Computed values

With r2SCAN meta-GGA, we obtain for B2CPrRh2 (I4/mmm) (remark: metallic, and in good metals electrons carry most of the heat) a bulk over shear modulus of 3.04, a longitudinal sound speed of 5.97 km/s, a transverse sound speed of 2.85 km/s, a mean sound speed of 3.21 km/s, a Debye temperature of 408 K and a minimum lattice thermal conductivity of 1.2 W/(m K).

Calculations on CrFLi2O2 (P-3m1) with HSE06 hybrid DFT yield a calculated least direct gap of 5.17 eV.

Calculations on Rb5CuO2Te (P4/mmm) with r2SCAN+rVV10 shifted to the HSE06 gap yield a refractive index at 589 nm (across c) of 1.86 and a refractive index at 589 nm (along c) of 1.92.

Calculations on GdCuOTe (P4/nmm) with r2SCAN meta-GGA yield an electron mass (in the ab plane) of 2.4 m_e and an electron mass (along c) of 0.91 m_e.

With r2SCAN meta-GGA, we obtain for CaZn4 (Cmcm) an interband ε2 (0.5 eV) of 79, an interband ε2 (0.75 eV) of 51, an interband ε2 (1 eV) of 36, an interband ε2 (1.25 eV) of 27, an interband ε2 (1.5 eV) of 29 and an interband ε2 (2 eV) of 14.

With r2SCAN meta-GGA, we obtain for Ru4TaZr3 (Pmmm) a states at the Fermi level per eV per atom of its element (Zr 4d) of 0.31, a states at the Fermi level per eV per atom of its element (Ta 5d) of 0.49 and a states at the Fermi level per eV per atom of its element (Ru 4d) of 0.53.

With r2SCAN+rVV10 shifted to the HSE06 gap, we obtain for C13H14FNO2S2Si (P-1) a refractive index at 589 nm (at 42° from b) of 1.60, a refractive index at 589 nm (at 14° from a) of 1.89 and a refractive index at 589 nm (at 34° from c) of 1.98.

Calculations on Ga2InZn (P2_1/m) with r2SCAN meta-GGA yield a reflectance (450 nm) of 87 %, a reflectance (550 nm) of 87 %, a reflectance (633 nm) of 85 % and a reflectance (650 nm) of 85 %.

Calculations on Ca2Ag5Al5 (Pmmm) with r2SCAN meta-GGA yield a unscreened plasma energy of free electrons of 4.85 eV, a least unscreened plasma energy over polarisations of 4.47 eV, a lowest plasmon of 11.63 eV, a plasmonic quality −ε1/ε2 at 633 nm of 0.06, a sunlight absorbed by an opaque piece of 36 % and a daylight through a 10 nm film of 24 %.

Calculations on PtRhTe4 (P2/m) with r2SCAN+rVV10 yield an absorption of a small sphere in water (400 to 700 nm) of 14 μm²/μm³ and an absorption of a small sphere in water (700 to 1350 nm) of 4.2 μm²/μm³.

Calculations on AsBaPd2Sn (I4/mmm) with r2SCAN meta-GGA yield a states at Fermi level with spin-orbit coupling of 0.36 per eV per atom.

Calculations on La4SrTe5 (I4/mmm) with r2SCAN+rVV10 yield a plasma frequency of 4.11 eV, a rms Fermi velocity of 6.17 ×10⁵ m/s, a resistivity times mean free path of 18.8 ×10⁻¹⁶ Ω m², a lowest plasma frequency of 3.24 eV, a highest plasma frequency of 4.48 eV and a resistivity times mean free path along best axis of 15.9 ×10⁻¹⁶ Ω m².

With r2SCAN meta-GGA, we obtain for AuCo4Ta (F-43m) a magnetisation of 0.91 T and a spin polarisation at Fermi level of -76 %.

Calculations on C15H18N4 (P-1) with r2SCAN+rVV10 yield a distance to the next valence band of 0.18 eV.

Calculations on O7Sr3Ta2 (I4/mmm) with HSE06 hybrid DFT yield a calculated band gap of 0.00 eV.

Calculations on Ag3MgY4 (Pmmm) with r2SCAN meta-GGA yield a width of hyperbolic range of 0.00 eV and a mean interband ε2 from 800 to 2500 nm of 32.

Calculations on GeK4SnZn2 (Amm2) with r2SCAN meta-GGA yield an electron density of states mass of 1.1 m_e, an effective density of conduction states at 300 K of 2.7e+19 per cm³, a distance to the next conduction band of 0.49 eV, a hole mass of 1.0 m_e, a hole density of states mass of 1.1 m_e and an effective density of valence states at 300 K of 2.9e+19 per cm³.

With r2SCAN meta-GGA, we obtain for Ga3V (I4/mmm) a calculated band gap of 0.00 eV.

With r2SCAN+rVV10, we obtain for C16H24Cl4CuN2 (C2) an electrons per atom (filled shells, C 2p) of 2.9, a band centre from the valence band top (filled shells, C 2p) of -4.77 eV, an electrons per atom (filled shells, Cl 3p) of 5.6 and a band centre from the valence band top (filled shells, Cl 3p) of -1.79 eV.

With r2SCAN+rVV10, we obtain for C8H16Br4S4Sn (Cmcm) an elastic constant (C11) of 22.2 GPa, an elastic constant (C12) of 11.5 GPa, an elastic constant (C13) of 10.4 GPa, an elastic constant (C22) of 16.7 GPa, an elastic constant (C23) of 7.3 GPa and an elastic constant (C33) of 49.5 GPa.

Calculations on Ba3Mo4O16Sr (P1) with r2SCAN meta-GGA yield an energy of formation of -2.76 eV/atom.

With r2SCAN meta-GGA, we obtain for As2Au2La (Cmcm) a colour CIELAB (L*) of 76, a colour CIELAB (a*) of 3, a colour CIELAB (b*) of 1 and a colour CIELAB (C*) of 3.

With r2SCAN meta-GGA, we obtain for EuN7Si4Yb (P6_3mc) an electrons per atom (filled shells, Eu 5d) of 0.9, a band centre from the Fermi level (filled shells, Eu 5d) of -3.78 eV, an electrons per atom (filled shells, Eu 4f) of 6.8, a band centre from the Fermi level (filled shells, Eu 4f) of -0.28 eV, an electrons per atom (filled shells, Yb 5d) of 1.3 and a band centre from the Fermi level (filled shells, Yb 5d) of -4.66 eV.

With r2SCAN shifted to the HSE06 gap, we obtain for CaH3K (Pnma) a refractive index at long wavelengths of 1.66, an electronic permittivity of 2.75, a refractive index at 589 nm of 1.70, a birefringence at long wavelengths of 0.001, a birefringence at 589 nm of 0.002 and a Abbe number of 21.